Simulation summary

Rb$_2$TeBrCl$_3$I$_2$ (space group Cm) by AM05 (remark: doubtful: it includes the strain energy of another functional's geometry) → energy of mixing from Rb2TeBr4I2 and Rb2TeCl4I2 in the I4/m structure 1.174 meV/atom